Computed values

Within r2SCAN, HfRh2Pt8 in C2/m, #12 is found to have a mean Bader charge on hafnium atoms of 2.00 e, a mean Bader charge on rhodium atoms of 0.22 e and a mean Bader charge on platinum atoms of -0.30 e.